First-principles data

3C-SiC, Ni interstitial defect (Ni_{i}), neutral charge state, defect density 1×10²⁰ cm⁻³ | HSE06 (partly with r²SCAN force constants) + T-matrix and Boltzmann transport (remark: the same calculation in r2SCAN missed its lab check; may not be converged in the phonon mesh) | lattice thermal conductivity at 300 K with defect scattering from force-constant changes only (defect mass neglected) 374 W/mK